Computed values

## Co (Fm-3m), B step edge (close-packed, triangular microfacet) on the (111) face, obtained from the unreconstructed stepped (331) surface with single-layer steps and 5.0 Å terraces
RPBE on rescaled PBEsol geometries results
remark: the same calculation in r2SCAN+rVV10 missed its lab check
step formation energy E_step per unit cell along the step: 375 meV
formation energy per unit length of step edge: 149.1 meV/Å